formula & symmetry & system & method & remark & result \\
\hline
NaLiCdTiO$_4$ & #82 & - & PBEsol & - & bulk modulus 67 GPa \\
SrAlF$_6$ & #225 & +3.6% biaxial strain in the (001) plane, other dimensions held & PET-MAD-S 1.6 (machine-learned potential) & without LO-TO splitting & top optical phonon 589 cm-1 \\
HgZn$_3$STe$_3$ & #156 & - & GAM & - & lowest optical phonon at the zone centre (negative if imaginary) 23.86 cm⁻¹ \\
BaCa$_3$S$_4$ & #123 & at 2 GPa & BEEF-vdW & - & volume 25.6 Å³/atom \\
SnPtO$_4$ & #10 & - & LAK & doubtful: it includes the strain energy of another functional's geometry & energy of formation -1.37 eV/atom \\
CaSr$_3$S$_4$ & #123 & +3% biaxial strain in the (100) plane, other dimensions held & r2SCAN & - & energy relative to the unstrained cell 18.26 meV/atom; mean in-plane stress, positive in tension 3.427 GPa \\
HfZrN$_2$O & #107 & +1% uniaxial strain along [110] & r2SCAN & - & calculated smallest direct gap 2.416 eV \\
Hf$_2$GaN & #8 & - & LDA & - & calculated band gap 0.00 eV \\
LaPdZn2Al & Imm2 & - & BEEF-vdW & - & volume 20.4 Å³/atom \\
LuCoH$_6$ & #166 & - & r2SCAN & - & hole mass (harmonic mean over directions) 0.338 m_e \\
MoAl$_3$Cu$_2$ & #123 & - & PET-MAD-S 1.6 (machine-learned potential) & - & lowest optical phonon at the zone centre (negative if imaginary) 104.0 cm⁻¹ \\
CdZnSeTe & #24 & - & r2SCAN & doubtful & static permittivity 10.6 \\
SrPtWO$_6$ & #149 & - & HSE06 & - & calculated smallest direct gap 3.477 eV \\
BaSnN$_2$ & #122 & - & PBEsol & - & calculated band gap 1.46 eV \\
Hf$_2$Au$_3$Li & #99 & - & r²SCAN+D3(BJ) & - & volume 17.7 Å³/atom \\
palladium & #225 & +1.5% biaxial strain in the (111) plane, other dimensions held & PBEsol & - & resistivity times mean free path, ρλ (in the basal plane) 4.261 10⁻¹⁶ Ω m²; resistivity times mean free path, ρλ (along c) 3.792 10⁻¹⁶ Ω m²; energy relative to the unstrained cell 9.044 meV/atom; mean in-plane stress, positive in tension 6.204 GPa \\
CsBiIn$_2$Br$_6$ & #146 & - & WC & without LO-TO splitting & top optical phonon 146 cm-1 \\
Pt$_3$S$_2$Se$_4$ & #156 & - & HISS & - & calculated band gap 0.58 eV \\
AgCuCdSiTe4 & I-4 & - & CAM-B3LYP+SOC & - & elastic constant C33 61.50 GPa; elastic constant C44 28.40 GPa; Poisson's ratio (Hill average) 0.296; longitudinal speed of sound in a polycrystal 3.646 km/s; transverse speed of sound in a polycrystal 1.961 km/s; elastic Debye temperature 209.0 K \\
NbTiMo2 & F-43m & - & r2SCAN & - & electron-phonon coupling constant λ 0.661; electrons' mean free path at 300 K 4.333 nm \\
RbLaIn$_2$Br$_6$ & #146 & - & r2SCAN & - & lattice constant a 8.344 Å; lattice constant c 20.62 Å; density 3.740 g/cm³; mean distance to the nearest neighbour 3.057 Å \\
Zn$_2$Sb$_2$O$_7$ & #12 & - & MACE-MPA-0 (machine-learned potential) & - & volume 15.0 Å³/atom \\
Ba$_4$MgAl & #123 & - & r2SCAN & - & density 3.469 g/cm³; mean distance to the nearest neighbour 3.652 Å; lattice constant a 4.288 Å; lattice constant c 15.64 Å; mean distance from the Al site to its 8 nearest neighbours 3.582 Å \\
In$_8$PAs$_7$ & #160 & - & PBEsol & - & bulk modulus 57 GPa \\